Simulation summary

- NiSb2(101)/CaS(100) junction: r2SCAN+rVV10 shortest distance across 2.90 Å, interface dipole 1.11 eV